- YGa₆Al intermetallic in P4/mmm, #123: r²SCAN bulk modulus 68 GPa
- Sc₄Co₃Ru intermetallic in P4/mmm, #123: r²SCAN bulk modulus 106 GPa
- barium platinum silicide BaPt₂Si₂ in C2/c, #15: r²SCAN bulk modulus 112 GPa
- rubidium chromium fluoride Rb₂CrF₅ in Pnma, #62: r²SCAN+U bulk modulus 39 GPa